| Crystal | System | Functional | Remark | Result |
|---|---|---|---|---|
| an O vacancy with added N near the interface of amorphous SiO2 on amorphous InGaZnO4 | 1.3 Å into the amorphous InGaZnO4 from interface 1 | TASK | one site in one model; the same calculation in HSE06 missed its lab check | thermodynamic charge-state transition energy (0/-1) measured from the valence band top of amorphous InGaZnO₄ 1.32 eV |
| a-Al₂O₃/a-InGaZnO₄ interface with a nearby oxygen vacancy | 0.7 Å from interface 2 on the amorphous InGaZnO₄ side | TASK | one site in one model; one charge is only metastable; the glass itself may hold the carrier; a lower structure may be missing; the same calculation in HSE06 missed its lab check | thermodynamic charge-state transition energy (+2/+1) measured from the valence band top of amorphous InGaZnO₄ 3.36 eV |